First-principles data

gas-phase reaction TeEt2 → TeHEt + C2H4 by transition-state theory on CCSD(T)//PBE0-D3(BJ) (remark: not checked against measurements) -> decadic logarithm of k∞ in s⁻¹ at a temperature of 200 °C -12.2, decadic logarithm of k∞ in s⁻¹ at a temperature of 300 °C -7.6, decadic logarithm of k∞ in s⁻¹ at a temperature of 400 °C -4.4
InGaZnO4 in P2/m, Pt on Ga's site, with its cations ordered, net spin 1 μB at charge 0 and 0 μB at charge -1 by DFT (r2SCAN) (remark: such values missed their lab check) -> lattice relaxation energy in charge state 0, starting from the relaxed structure of charge state -1 1.05 eV, S_HR in charge state 0, from the geometry of charge state -1 30, effective phonon frequency ħΩ for charge state 0 in the 0/-1 configuration coordinate diagram 30 meV, lattice relaxation energy in charge state -1, starting from the relaxed structure of charge state 0 0.97 eV, S_HR in charge state -1, from the geometry of charge state 0 36, effective phonon frequency ħΩ for charge state -1 in the 0/-1 configuration coordinate diagram 22 meV
Si(100)-(2×1), with one H on each dimer atom, SiH2I2 adsorbed, 1.18 nm² cell, gas at 10 Pa by transition-state theory on rev-vdW-DF2//r2SCAN+rVV10 (remark: not checked against measurements) -> log₁₀ of the equilibrium fractional surface coverage of the undissociated molecule at 250 °C, reactions excluded -10.2
trimethyl(pyrrolidino)silane adsorbed on bare β-Mo2N(001), undissociated, 0.69 molecules/nm² by rev-vdW-DF2 (remark: the same calculation in r2SCAN+rVV10 missed its lab check; the surface is metastable, as it has a lower form) -> ΔE_ads (negative means binding) -1.39 eV
amorphous mixed oxide of indium, gallium and zinc in the atomic proportions 2:1:3, In atom (bonded to 5 O; 3.23 Å from the defect) at an O vacancy holding one H (charge +1; as H on metal; the missing O was bonded to 2 In and 2 Zn; nearest metals In at 1.9 Å, Zn at 1.9 Å, In at 2.4 Å, Zn at 2.4 Å and Zn at 3.7 Å) by DFT (r2SCAN) (remark: not checked against measurements; a learned potential made the glass; without the cell's charged background, about 0.2 eV higher per unit of positive charge; with the core hole its sign may differ) -> ΔE_B(In 1s, initial state) with respect to the pristine-film In average 0.16 eV, change in the atom's initial-state In 1s binding energy on introducing the defect -0.15 eV
surface step NH3* + Br* → NH2* + HBr* on the (111) face of molybdenum by RPBE//rev-vdW-DF2 (remark: not checked against measurements) -> reaction energy at infinite separation of the adsorbed species 1.81 eV
a-MoO3 with 4.1 OH/nm² (Mo native oxide model), reaction [C4H9S]* + MoCl5 → Cl* + [C4H9S]MoCl4 at a full inhibitor layer of butanethiol (bound by BuSH + OH* → C4H9S* + H2O; 4.1 per nm²), 1.46 nm² surface unit cell, gas-phase pressure of 10 Pa by transition-state theory on HSE06-D3(BJ)//r2SCAN+rVV10 (remark: not checked against measurements; a lower path may exist; from a constrained structure, not a true saddle; one patch of a glass that a learned potential made; with estimated vibrations) -> log10 of the site-normalised net rate (s⁻¹) at 250 °C, parallel reactions not considered -9.8, log10 of the site-normalised net rate (s⁻¹) at 400 °C, parallel reactions not considered -7.7, log10 of the site-normalised net rate (s⁻¹) at 550 °C, parallel reactions not considered -6.4
bare Ru(0001) surface relative to amorphous Al2O3 with 7.2 OH nm⁻², initial uptake of bis(ethylcyclopentadienyl)ruthenium after the inhibitor aniline (100 Pa; a full layer wherever it stays), partial pressure of the precursor: 10 Pa by transition-state theory on r2SCAN+rVV10 (no better than guessing on published processes) (remark: this method missed its lab check on sticking probabilities; first steps on ideal surfaces, not a film's selectivity; one patch of a glass that a learned potential made; the slab has a lower form; this approach missed its lab check on selectivity; uptake on Ru(0001) may be too high) -> decadic logarithm of the uptake rate ratio r(Ru(0001))/r(Al2O3) at 150 °C 17.6
lithium niobate in No. 161, LiNbO3-type, (01-12)[0-111] shear, other stress components relaxed by RPBE -> Cauchy shear stress τ under 1.4% shear deformation 0.89 GPa, Cauchy shear stress τ under 3.5% shear deformation 2.20 GPa, Cauchy shear stress τ under 7% shear deformation 4.17 GPa, Cauchy shear stress τ under 8.8% shear deformation 4.95 GPa, Cauchy shear stress τ under 10.5% shear deformation 5.34 GPa, Cauchy shear stress τ under 10.9% shear deformation 5.27 GPa
zirconium nitride in No. 225, bound H–vacancy pair, with the vacancy on the Zr site,, hydrogen with 1 N in its first coordination shell by RPBE on rescaled r2SCAN geometries (remark: not checked against measurements) -> vacancy trapping energy of interstitial hydrogen neglecting zero-point energy (positive when trapping is favorable) 0.74 eV, zero-point-corrected vacancy binding energy E_bind of interstitial H (ZPE from r2SCAN, positive when binding is favorable) 0.71 eV
C in Fd-3m, Zn on C's site, charge -2, no free-carrier scattering by HSE06 (partly with r2SCAN force constants) + T-matrix and Boltzmann transport (remark: the same calculation in r2SCAN missed its lab check on dopants that give free carriers; from a small supercell, whose images affect the defect strongly) -> defect concentration for a 10% reduction in lattice thermal conductivity at 300 K 1.3e+18 cm⁻³, defect concentration for a 50% reduction in lattice thermal conductivity at 300 K 2e+19 cm⁻³
single gas-phase pair of neutral Co and Au atoms, lowest-energy state found, with respect to the isolated atoms by scalar-relativistic LDA (remark: not checked against measurements) -> interaction potential at an internuclear distance of 0.8 Å 431.1 eV, interaction potential at an internuclear distance of 0.9 Å 256.3 eV, interaction potential at an internuclear distance of 1 Å 156.8 eV, interaction potential at an internuclear distance of 1.1 Å 97.52 eV, interaction potential at an internuclear distance of 1.2 Å 60.90 eV, interaction potential at an internuclear distance of 1.3 Å 37.54 eV
amorphous InZnO_x (In/Zn = 1/1), In atom (with a share of the trapped electrons; neighbours O at 2.10, 2.27 and 2.35 Å; H at 2.28 Å; nearest metal In at 2.92 Å; 1.86 Å from the defect) at an O vacancy holding one H (charge -1; as H on metal; the missing O was bonded to 4 In; nearest metals In at 1.9 Å, In at 2.1 Å, In at 2.3 Å, In at 2.6 Å and Zn at 3.1 Å) by HSE06 on r2SCAN geometries (remark: such values missed their lab check, which had only other elements; a learned potential made the glass; it may ionize in a larger cell; metals trap two of the electrons, and in HSE06 such forms are almost never as stable as charge +1) -> C_Q(¹¹⁵In) -378 MHz, EFG tensor asymmetry 0.83
β-Ga2O3 in C2/m, interstitial C, net spin 1 μB at charge +3 and 0 μB at charge +2, in a metastable form at charge +3 by DD-r2SCAN (remark: one charge is never the lowest (negative U)) -> configuration-coordinate difference ΔQ between the q = +3 and q = +2 equilibrium geometries 5.89 amu^½ Å, max. atomic displacement, +3/+2 0.78 Å
α-cristobalite SiO2(101) surface with 2.4 OSi(CH3)3 and 2.4 OH groups per nm², O atom (in C5H10O2; bonded to C, and to Si of the surface) of reacted tBuCOOH (turned into C6H13O2 (with CH3 from the slab, on Si)), surface coverage 0.61 nm⁻² by HSE06 ΔSCF on r2SCAN+rVV10 geometries (remark: not checked against measurements; one of several forms of this termination; other products may be lower) -> core-level O 1s binding-energy shift (relative to O bonded to C in gaseous tBuCOOH) -0.90 eV
bare C54-TiSi2(001), MoO2Cl2 adsorbed on a full inhibitor layer of 3-hexyne (bound by hexyne → C6H9* + H*; 2.6 per nm²), less one molecule per cell,, 1.57 nm² cell by transition-state theory on r2SCAN+rVV10 (remark: not checked against measurements; the slab has a lower form; with estimated vibrations) -> Arrhenius activation energy for molecular desorption (400 °C) 4.59 eV, log10(A_des / s⁻¹) for molecular desorption at 400 °C 17.9, log10 k_des (k_des in s⁻¹) for desorption of the intact molecule at 250 °C -26.4, log10 k_des (k_des in s⁻¹) for desorption of the intact molecule at 400 °C -16.5, log10 k_des (k_des in s⁻¹) for desorption of the intact molecule at 550 °C -10.2
CH3C(CH2)OH/Ir(211) by r2SCAN+rVV10//rev-vdW-DF2 (remark: the same calculation in rev-vdW-DF2 missed its lab check) -> binding energy to the surface (negative if bound) -2.47 eV, formation energy taking CH4(g), H2O(g) and H2(g) as reference states 1.25 eV
bare MgO(100), C atom (bonded to 3 H and Si; one of 3 alike) of intact adsorbed SiMe3Cl, coverage 0.71 per nm² by r2SCAN ΔSCF on r2SCAN+rVV10 geometries (remark: its lab check passed, but had no case like this; at best metastable, as a reacted form is lower) -> BE(C 1s) relative to E_vac of the surface prior to adsorption (single-line experimental calibration) 289.42 eV
the reaction Ru(hfac)* + H* → Ru* + Hhfac* on Ru(0001), Hhfac: hexafluoroacetylacetone (enol), hfac: hexafluoroacetylacetonate by optB88-vdW//rev-vdW-DF2 (remark: the same calculation in rev-vdW-DF2 missed its lab check; the saddle is only one stage's, and another may be higher; the barrier may be far too high, as the path may not begin at the reactant's lowest pose; DFT didn't follow the whole path) -> activation barrier with respect to the separately adsorbed reactants 1.80 eV
gas-phase oxidative addition of SiH2Cl2 to PtCl2(CO)2 to form PtH(SiHCl2)Cl2(CO)2 by PBE0-D3(BJ)//ωB97X-D3(BJ) (remark: the same calculation in ωB97M-V missed its lab check on activation energies) -> enthalpy barrier at 298 K with respect to the free reactants on the singlet potential energy surface 93.7 kJ/mol
single gas-phase pair of neutral Si and Hg atoms, lowest-energy state found, with respect to the isolated atoms by scalar-relativistic CCSD(T) (remark: not checked against measurements) -> interaction potential at an internuclear distance of 1.1 Å 85.70 eV, interaction potential at an internuclear distance of 1.2 Å 55.20 eV, interaction potential at an internuclear distance of 1.3 Å 35.97 eV, interaction potential at an internuclear distance of 1.4 Å 23.55 eV, interaction potential at an internuclear distance of 1.5 Å 15.37 eV, interaction potential at an internuclear distance of 1.6 Å 9.913 eV
polar orthorhombic Hf0.5Zr0.5O2 (space group 29) with a cation-site Ce fraction of 6.25%, (111)-oriented film at +2% epitaxial strain, biaxial, one Hf15Zr15Ce2O64 special quasirandom structure, uniform switching through the Pbcm phase, oxygen ions passing through the cation planes by r2SCAN+rVV10 -> mean anion–cation relative displacement 0.768 Å, anion effective charge Z_eff averaged over its displacement -2.04 e
substrate-free 1L 2H-WS2 with one Si adatom by rev-vdW-DF2 (remark: such values missed their lab check) -> acceptor level (−/0) above E_v 2.12 eV, acceptor level (−/0) below E_c -0.26 eV, Fermi-level position of the 0/-1 charge-state transition, with the vacuum level as zero -3.81 eV
clean GaN(10-10) surface under −3.0% in-plane strain, reaction NH3(g) → NH2* + H* (dissociative adsorption; NH2 goes to the Ga atom and H to the N atom) at two bonded surface atoms (bare Ga and bare N), surface supercell of 1.24 nm² by rev-vdW-DF2//r2SCAN+rVV10 (remark: not checked against measurements) -> adsorption energy before reaction (negative if bound) -1.60 eV, product energy referenced to the separated reactants -2.33 eV
the gas-phase ion-pair formation e⁻ + Ru(OH)3 → Ru(OH)2⁺ + OH⁻ + e⁻ by B2GP-PLYP-D3(BJ)//ωB97X-D3(BJ) (remark: not checked against measurements; a ground state's spin is unsure) -> thermodynamic energy threshold E_thr at 0 K 9.93 eV
gaseous IF2, name: iodine difluoride by binary-encounter-Bethe (BEB) theory on Hartree-Fock orbitals with an ωB97M-V threshold (remark: not checked against measurements) -> Maxwellian electron-impact ionization rate coefficient at T_e = 2 eV 6e-17 m³/s, Maxwellian electron-impact ionization rate coefficient at T_e = 3 eV 6.2e-16 m³/s, Maxwellian electron-impact ionization rate coefficient at T_e = 5 eV 5e-15 m³/s, Maxwellian electron-impact ionization rate coefficient at T_e = 10 eV 3.1e-14 m³/s
bond scission of adsorbed CH2CCH that gives CHCCH* and H* on copper (111) by RPBE//rev-vdW-DF2 (remark: not checked against measurements) -> reaction energy at infinite separation of the adsorbed species 0.65 eV
rutile (titanium dioxide), magnesium substituting for titanium, each chemical potential set to the energy per atom of the pure element by hybrid DFT (HSE06) (remark: a hybrid suits this metal reservoir poorly; not checked against measurements) -> E_form (E_F at midgap) 3.62 eV, q minimizing the formation energy E_f(q) at E_F = E_g/2 above the VBM -2 e, E_form at the VBM (q = 0) 6.11 eV, E_form at the VBM (q = -2) 7.03 eV
hydroxylated α-Al2O3(0001), with 15.3 bridging OH per nm², band of the bend of OH bonded to two Al (one mode per cell) at the reacting site before the step O-MoF5* + H2O → O-MoF4(OH)* + HF (earlier: MoF6 binds at O-H and loses F as HF), 1.4 nm² cell by DFT (PBEsol) (remark: not checked against measurements; less sure, as it couples to atoms that were held; rough, from few k-points) -> sum of the two in-plane components of the infrared intensity per cell 290 km/mol
aluminum nitride, germanium substituting for nitrogen, net magnetization 2 μB (q = +1), 1 μB (q = 0) by DFT (r2SCAN) (remark: this method missed its lab check) -> donor level (0/+) above E_v 1.78 eV, donor level (0/+) below E_c 3.12 eV
bare Ta(110), ordered monolayer of the thiol C10H5F17S (R-SH → RS* + ½ H2, R = 1H,1H,2H,2H-perfluorodecyl), 3.26 molecules per nm², 1 per cell by BEEF-vdW on rev-vdW-DF2 geometries (remark: this kind of calculation missed its lab check; such changes were mostly too negative) -> work-function modification Δϕ due to the coating -0.04 eV
SiO2 on the Si3N4 substrate, Si atom (bonded to 3 N at 1.80 to 2.12 Å; 3.4 Å from the defect's centre; 6.3 Å into the amorphous Si3N4 from the interface) at an N vacancy (charge -2; spin moment 1 μB; 4.6 Å into the amorphous Si3N4 from the interface) in a stack by r2SCAN ΔSCF on HSE06 geometries (remark: atoms' shifts narrowly missed their lab check; one small model of the interface; the mean of any spin-split line; atoms move off their sites; the frozen core made Si's shifts 12% too large in test molecules) -> ΔE_B(Si 2p) relative to the same atom in the defect-free system -2.64 eV